Simulation summary

[PBEsol] wurtzite ZnSe (space group P63mc), Cl substituting for Se, 1 in 18: lattice parameter a = 3.994 Å, c lattice constant = 6.509 Å, ⟨d⟩ from the doped site to its 4 NNs = 2.551 Å, volume change per atom = 0.783 %
[PBE] MoSi4W (space group P2, no. 3), neutral vacancy on the W sublattice (site 1 of 3), 36-atom cell: mean outward NN displacement Δr around the defect = -0.081 Å, max. displacement of host atoms = 0.129 Å